Computed values

With MACE-MPA-0 (machine-learned potential), we obtain for Si<sub>P</sub> in Y<sub>2</sub>PCl<sub>3</sub> (P4/mmm) (substitution level 1/4) a substitution energy of 2.1 eV.